r²SCAN run on tetragonal perovskite strontium hafnate, (110) face, outermost layer Sr₂O₂, subsurface O and, on the other side, outermost layer O, subsurface Hf₂O₂ finished: surface energy averaged over both terminations = 1.29 J/m2, occupied surface-state energy relative to the VBM = 0.78 eV, azimuthally averaged mean surface stress (tensile > 0) = 1.2 N/m
DD-RSH-CAM run on trigonal FrSc(SeO₄)₂ (No. 147), Vac_O, Wyckoff position 2d (1/3, 2/3, 0.13) (remark: further charges may be stable) finished: transition level ε(2+/+) measured from the VBM = 2.24 eV, transition level ε(2+/+) measured down from the CBM = 6.91 eV, transition level ε(+/0) measured from the VBM = 3.17 eV, transition level ε(+/0) measured down from the CBM = 5.97 eV
HSE06 run on Bi2Mo3O12 (P21/c), (001) surface, ending in O over Bi (out of BiO), O (out of BiO), O, MoO2 and O, from the bulk band edges finished: IP = 7.60 eV
r2SCAN with HSE06 band edges run on 24R-silicon carbide, Ti_Si, Wyckoff site 3a, (x, y, z) = (0, 0, 0.29), atomic chemical potentials minimizing the defect formation energy finished: formation energy in the 0 charge state with the Fermi level at the valence band maximum = 2.43 eV
HSE06 run on monoclinic Mg₆Se₅S (No. 12), Br_Se, on the 4g position, fractional coordinates 0, 0.33, 0 (remark: further charges may be stable) finished: transition level ε(+/0) measured from the VBM = 2.76 eV, transition level ε(+/0) measured down from the CBM = 0.01 eV
DD-RSH-CAM run on triclinic YAg₂GaS₄ (No. 1), Zr_Y, 1a position with (x, y, z) = (0.38, 0.59, 0.97) finished: transition level ε(+/-) measured from the VBM = 1.67 eV, transition level ε(+/-) measured down from the CBM = 0.53 eV
r²SCAN run on tetragonal Zr₂NiPdCu₂In₂ (No. 115), (001) face, outermost layer half a plane of PdCu, subsurface ZrIn finished: E_surf = 1.83 J/m2
HSE06 run on alpha-Al2O3 (R-3c), La on Al's site next to Y on Al's site (remark: some electrons of La_Al–Y_Al(-2) may be the host's own; shallow levels aren't counted) finished: minimum stable charge = -2 e